| crystal | space group | system | theory | remark | common logarithm of the vacancy content per matrix atom that puts half of the B in B–vacancy complexes at 100 °C | common logarithm of the vacancy content per matrix atom that puts half of the B in B–vacancy complexes at 400 °C | common logarithm of the vacancy content per matrix atom that puts half of the B in B–vacancy complexes at 800 °C |
|---|---|---|---|---|---|---|---|
| TiSi | Pnma | B at a vacancy trap on the Si sublattice | r²SCAN+rVV10 on rescaled r²SCAN geometries | not checked against measurements | -52.5 | -29.4 | -18.7 |
| TaC | Fm-3m | B at a vacancy trap on the Ta sublattice | DFT-r2SCAN | not checked against measurements | -43.6 | -24.4 | -15.5 |
| WSi<sub>2</sub> | I4/mmm | B at a vacancy trap on the W sublattice | RPBE on rescaled r²SCAN geometries | not checked against measurements | -12.0 | -7.1 | -4.8 |
| CoAl | Pm-3m | B at a vacancy trap on the Al sublattice | PBEsol on rescaled r²SCAN geometries | not checked against measurements; run without spin, though r2SCAN would give the crystal moments | -62.6 | -35.3 | -22.7 |